Formula & Case & Method & Remark & Result \\
\hline
amorphous In-Ga mixed oxide with a molar In-to-Ga ratio of 1:2 & Ga atom (bonded to 5 O at 1.88 to 1.94 Å), quenched sample no. 4, free of defects & HSE06 on r²SCAN geometries & such values missed their lab check; a learned potential made the glass & ⁷¹Ga quadrupolar coupling constant C_Q 9.3 MHz \\
a-InGaZnO (In:Ga:Zn = 1:4:1) & Ga atom (bonded to 4 O at 1.81 to 1.99 Å), quenched sample no. 4, free of defects & HSE06 on r²SCAN geometries & such values missed their lab check; a learned potential made the glass & ⁷¹Ga quadrupolar coupling constant C_Q 31.2 MHz \\
amorphous InGaZnO₄ with a low mass density of 5.24 g cm⁻³ & Ga atom (neighbours O at 1.84, 1.86 and 1.89 Å; H at 1.53 Å; nearest metal Zn at 2.85 Å; 1.53 Å from the defect) at an O vacancy with one H 3.9 Å away (charge -1; as H on metal; the missing O was bonded to 2 In and 1 Ga; the metals nearest to the vacant site are In at 1.6 Å, In at 2.0 Å, In at 2.9 Å, In at 3.5 Å and Ga at 3.5 Å) & HSE06 on r²SCAN geometries & such values missed their lab check; a learned potential made the glass; metals trap two of the electrons, and in HSE06 such forms are almost never as stable as charge +1 & ⁷¹Ga quadrupolar coupling constant C_Q -27.5 MHz; quadrupole asymmetry parameter η 0.10 \\
amorphous Ga-Zn mixed oxide with a molar Ga-to-Zn ratio of 5:1 & Ga atom (bonded to 5 O; 3.97 Å from the defect) at interstitial H (charge -1; as a hydroxyl; nearest metals Ga at 2.4 Å, Ga at 2.5 Å, Ga at 2.6 Å, Ga at 3.1 Å and Ga at 3.2 Å) & HSE06 on r²SCAN geometries & such values missed their lab check; a learned potential made the glass; metals trap two of the electrons; includes a lasting rearrangement of the glass & ⁷¹Ga quadrupolar coupling constant C_Q 12.2 MHz \\
amorphous Ga-Zn mixed oxide with a molar Ga-to-Zn ratio of 1:2 & Ga atom (bonded to 4 O; to 5 O without the defect; 2.42 Å from the defect) at an O vacancy (charge 0; the missing O was bonded to 3 Ga; nearest metals Ga at 1.4 Å, Ga at 1.7 Å, Ga at 2.4 Å, Zn at 3.4 Å and Zn at 3.7 Å) & HSE06 on r²SCAN geometries & such values missed their lab check; a learned potential made the glass; includes a lasting rearrangement of the glass & ⁷¹Ga quadrupolar coupling constant C_Q -22.9 MHz \\
amorphous Ga-Zn mixed oxide with a molar Ga-to-Zn ratio of 1:1 & Ga atom (bonded to 4 O; 2.98 Å from the defect) at an O vacancy holding two H (charge +2; as one H on metal and a hydroxyl; the missing O was bonded to 2 Ga and 1 Zn; nearest metals Ga at 1.9 Å, Ga at 1.9 Å, Ga at 3.5 Å, Zn at 3.8 Å and Ga at 3.8 Å) & HSE06 on r²SCAN geometries & such values missed their lab check; a learned potential made the glass; includes a lasting rearrangement of the glass & ⁷¹Ga quadrupolar coupling constant C_Q 13.8 MHz \\
amorphous Ga₂O₃ (a-Ga₂O₃) & Ga atom (bonded to 5 O; 2.24 Å from the defect) at an O vacancy (charge +2; the missing O was bonded to 3 Ga; nearest metals Ga at 1.6 Å, Ga at 2.1 Å, Ga at 2.2 Å, Ga at 3.1 Å and Ga at 3.3 Å) & HSE06 on r²SCAN geometries & such values missed their lab check; a learned potential made the glass; includes a lasting rearrangement of the glass & ⁷¹Ga quadrupolar coupling constant C_Q 14.1 MHz \\
amorphous In-Ga-Zn oxide (In:Ga:Zn = 2:3:1) & Ga atom (bonded to 5 O; 3.98 Å from the defect) at an O vacancy with one H 2.9 Å away (charge -1; as H on metal; the missing O was bonded to 1 In and 2 Ga; the metals nearest to the vacant site are Ga at 1.4 Å, Ga at 1.6 Å, In at 2.2 Å, Ga at 2.8 Å and Ga at 3.5 Å) & LAK on r²SCAN geometries & such values missed their lab check; a learned potential made the glass; metals trap two of the electrons, and in HSE06 such forms are almost never as stable as charge +1; the sign means little, as η is near 1 & ⁷¹Ga quadrupolar coupling constant C_Q -2.4 MHz \\
amorphous In-Ga mixed oxide with a molar In-to-Ga ratio of 1:5 & Ga atom (bonded to 5 O; to 4 O without the defect; 2.83 Å from the defect) at interstitial H (charge +1; as a hydroxyl; nearest metals Ga at 2.5 Å, Ga at 2.6 Å, In at 2.8 Å, Ga at 2.8 Å and Ga at 2.8 Å) & HSE06 on r²SCAN geometries & such values missed their lab check; a learned potential made the glass; includes a lasting rearrangement of the glass & ⁷¹Ga quadrupolar coupling constant C_Q -14.4 MHz \\
amorphous Ga-Zn oxide (Ga:Zn = 2:1) & Ga atom (bonded to 4 O; 3.70 Å from the defect) at interstitial H (charge -1; as a hydroxyl; nearest metals Ga at 2.4 Å, Zn at 2.5 Å, Zn at 3.1 Å, Ga at 3.1 Å and Zn at 3.2 Å) & HSE06 on r²SCAN geometries & such values missed their lab check; a learned potential made the glass; it may ionize in a larger cell; metals trap two of the electrons; the sign means little, as η is near 1 & ⁷¹Ga quadrupolar coupling constant C_Q -23.6 MHz \\
amorphous In-Ga-Zn oxide (In:Ga:Zn = 3:2:1) & Ga atom (bonded to 5 O; to 4 O without the defect; 2.67 Å from the defect) at an O vacancy (charge +2; the missing O was bonded to 1 In, 2 Ga and 1 Zn; nearest metals In at 2.3 Å, Zn at 2.4 Å, Ga at 2.6 Å, Ga at 2.7 Å and Ga at 3.1 Å) & LAK on r²SCAN geometries & such values missed their lab check; a learned potential made the glass & ⁷¹Ga quadrupolar coupling constant C_Q 20.8 MHz \\
a-InGaZnO (In:Ga:Zn = 2:1:2) & Ga atom (bonded to 4 O at 1.80 to 1.90 Å), quenched sample no. 5, free of defects & r2SCAN meta-GGA & such values missed their lab check; a learned potential made the glass & ⁷¹Ga quadrupolar coupling constant C_Q -18.4 MHz; quadrupole asymmetry parameter η 0.85 \\
amorphous In-Ga mixed oxide with a molar In-to-Ga ratio of 1:1 & Ga atom (bonded to 5 O at 1.89 to 1.98 Å), quenched sample no. 7, free of defects & HSE06 on r²SCAN geometries & such values missed their lab check; a learned potential made the glass & ⁷¹Ga quadrupolar coupling constant C_Q 24.5 MHz \\